Mg on Hf's site near the interface of monoclinic HfO2(001) on amorphous SiO2 (m-HfO2, 1.2 Å from interface 2, 7×O coordination) was studied in HSE06 (remark: one site in one model; involves a charge at which the stack's own anions bond to each other; this method missed its lab check; includes rebonding), where its vertical 0→-1 transition level above the VBM of monoclinic HfO2 equals 5.98 eV, its Franck-Condon shift in the final state of the 0 → -1 charge transition equals 4.25 eV and its mass-weighted distortion ΔQ (0/-1) equals 13.4 amu^½ Å.